{"formula": "ordered Ge2.5Si4.5C", "sg": "No. 6", "case": "tin replacing silicon (site 4 of 9), substituted fraction x = 1/18", "xc": "PET-OMAD-S (machine-learned potential)", "substitution energy E_sub [eV]": 0.83}
{"formula": "HfY4CN4", "sg": "No. 87", "xc": "PET-OMat-S (machine-learned potential)", "formation energy per atom [eV/atom]": -1.55}
{"formula": "K2SrThS4", "sg": "P2/m", "case": "neutral K vacancy (site 1 of 2), 48-atom cell", "xc": "DFT-r2SCAN", "average outward displacement of the defect's nearest neighbors [Å]": 0.065, "maximum atomic displacement in the host lattice [Å]": 0.113}
{"formula": "SnCoSc2O6", "sg": "No. 146", "xc": "DFT-r2SCAN", "highest spin moment of any atom [μB]": 2.629}
{"formula": "Ag2Pd5La", "sg": "No. 139", "xc": "DFT-HSE06", "remark": "doubtful: it includes the strain energy of another functional's geometry", "formation energy per atom [eV/atom]": -0.57}
{"formula": "IrAu2Zn5", "sg": "I4/mmm", "case": "(100) surface, 10.0 Å film", "xc": "SOGGA", "density of states within about 0.2 eV of the Fermi energy [states/eV per atom]": 0.270}
{"formula": "Si4CGe3", "sg": "No. 25", "case": "phosphorus replacing silicon (site 8 of 8), with 12.5% phosphorus", "xc": "r2SCAN+SOC", "density of states within about 0.4 eV of the Fermi energy [states/eV per atom]": 0.097}
{"formula": "tetragonal germanium phosphide(110)", "case": "film thickness 10.0 Å", "xc": "r2SCAN+D3(BJ)", "density of states within about 0.2 eV of the Fermi energy [states/eV per atom]": 0.327}
{"formula": "ordered InP0.625Sb0.375", "sg": "No. 6", "case": "neutral oxygen interstitial, periodic cell with 32 atoms", "xc": "revPBE0+SOC", "calculated largest energy gap near the Fermi level [eV]": 0.797, "calculated occupied-unoccupied gap [eV]": 0.797}
{"formula": "ScMg4Se5", "sg": "No. 139", "xc": "PET-OMat-S (machine-learned potential)", "polycrystalline shear modulus in the Voigt-Reuss-Hill approximation [GPa]": 38.60, "polycrystalline Young's modulus (Hill) [GPa]": 96.15, "stiffness matrix element C11 [GPa]": 116.1, "stiffness matrix element C12 [GPa]": 44.50, "stiffness matrix element C13 [GPa]": 32.79, "stiffness matrix element C33 [GPa]": 115.3}
{"formula": "InIr2Sc", "sg": "No. 123", "xc": "HISS", "density of states within about 0.4 eV of the Fermi energy [states/eV per atom]": 0.153}
{"formula": "Y6AsSe5", "sg": "C2/m", "case": "neutral O interstitial, 36-atom cell", "xc": "DFT-r2SCAN", "density of states within about 0.4 eV of the Fermi energy [states/eV per atom]": 0.383}
{"formula": "ZnHgMg2Te4(11-20)", "sg": "No. 156", "case": "film thickness 11.2 Å", "xc": "SG4", "calculated minimum direct band gap [eV]": 1.451}
{"formula": "CrTa2(001)", "sg": "No. 139", "case": "film thickness 14.5 Å", "xc": "r2SCAN+rVV10", "density of states within about 0.2 eV of the Fermi energy [states/eV per atom]": 0.810}
{"formula": "Sn8Au4PdNi", "sg": "No. 12", "xc": "SG4", "density of states within about 0.4 eV of the Fermi energy [states/eV per atom]": 0.426}
{"formula": "Nb2PtTe6", "sg": "No. 12", "case": "zirconium replacing niobium, substituted fraction x = 1/10", "xc": "rVV10", "density of states within about 0.4 eV of the Fermi energy [states/eV per atom]": 0.361}
{"formula": "BaKSb(110)", "sg": "No. 216", "case": "film thickness 8.6 Å", "xc": "DFT (LDA)", "electron affinity (EA) [eV]": 2.70}
{"formula": "Au6Sr2Ba(10-10)", "sg": "No. 191", "case": "film thickness 7.1 Å", "xc": "DFT-PBEsol", "work function [eV]": 3.57}
{"formula": "ordered In0.625Al0.375As", "sg": "No. 8", "case": "neutral missing indium atom (site 4 of 5), periodic cell with 32 atoms", "xc": "HLE17", "calculated largest energy gap near the Fermi level [eV]": 0.612, "calculated occupied-unoccupied gap [eV]": 0.000}
{"formula": "WTi2Si2", "sg": "No. 127", "xc": "DFT-PBEsol", "formation energy per atom [eV/atom]": -0.74}
{"formula": "SrBi2Al2O7", "sg": "R32", "case": "Ge substituting for Al, 1 in 8", "xc": "PBEsol+D3", "remark": "doubtful", "net spin magnetisation per cell [μB]": 0.500, "highest spin moment of any atom [μB]": 0.067}
{"formula": "NiMgP(100)", "sg": "No. 129", "case": "film thickness 5.6 Å", "xc": "SCAN+rVV10", "calculated band gap E_g [eV]": 0.00}
{"formula": "ZnTiO3 (zinc metatitanate)", "sg": "No. 2", "case": "(100)-oriented surface, film thickness 9.9 Å", "xc": "DFT-PBEsol", "surface energy per unit area [J/m2]": 0.47}
{"formula": "BiF2Cl(001)", "sg": "No. 63", "case": "film thickness 3.6 Å", "xc": "DFT-PBEsol", "surface energy per unit area [J/m2]": 0.29}
{"formula": "RhIr2Cr", "sg": "No. 139", "xc": "DFT-HSE06", "density of states within about 0.2 eV of the Fermi energy [states/eV per atom]": 0.777, "spin polarization near the Fermi level [%]": 0.27, "highest spin moment of any atom [μB]": 2.977}
{"formula": "Co3Ni", "sg": "P63/mmc", "case": "(0001) surface, 7.9 Å film", "xc": "DFT-r2SCAN", "magnetic moment [μ_B/atom]": 1.53}
{"formula": "TaGaOCl4", "sg": "C2", "xc": "rVV10", "remark": "without LO-TO splitting", "highest optical phonon frequency at Γ [cm⁻¹]": 511}
{"formula": "CuMnBr6", "sg": "C2/m", "case": "neutral Br interstitial, 24-atom cell", "xc": "GAM", "density of states within about 0.4 eV of the Fermi energy [states/eV per atom]": 0.701, "spin polarization near the Fermi level [%]": 43.65, "net spin magnetisation per cell [μB]": 7.142, "highest spin moment of any atom [μB]": 3.615}
{"formula": "ZnSeF(100)", "sg": "No. 5", "case": "film thickness 17.0 Å", "xc": "DFT-HSE06", "average distance from each atom to its closest neighbor [Å]": 2.066, "slab thickness d between the centres of the outermost atoms [Å]": 14.55, "min. internuclear distance [Å]": 1.868}
{"formula": "IrLu6Te2", "sg": "No. 189", "xc": "DFT-PBEsol", "remark": "doubtful: the cell is unstable against strain in DFT", "stiffness matrix element C11 [GPa]": 29.55, "stiffness matrix element C12 [GPa]": 145.0, "stiffness matrix element C13 [GPa]": 49.92, "stiffness matrix element C33 [GPa]": 112.9, "stiffness matrix element C44 [GPa]": 56.52}
{"formula": "ZrTa2SiC4", "sg": "P3m1", "case": "(11-20) surface, 6.7 Å film", "xc": "DFT-r2SCAN", "calculated minimum direct band gap [eV]": 0.486}
{"formula": "MoWTaSi6(110)", "sg": "No. 107", "case": "film thickness 4.5 Å", "xc": "DFT-r2SCAN", "average distance from each atom to its closest neighbor [Å]": 2.526, "slab thickness d between the centres of the outermost atoms [Å]": 2.592, "min. internuclear distance [Å]": 2.485}